Computed values

We ran DFT-HSE06 on Sb substituting for Te in a sheet of Mo2SSe2Te (12.5% Sb) and found that its calculated largest spacing between adjacent energy levels near the Fermi level is 1.040 eV, its calculated energy gap between occupied and unoccupied states is 0.650 eV, its net μ_spin per cell is 1 Bohr magnetons and its highest spin moment of any atom is 0.308 Bohr magnetons.

When the (010) surface of Mg7Zn2Al2 [C2/m] (8.2 Å film) is calculated with DFT-HSE06, the vacuum work function is 3.50 eV.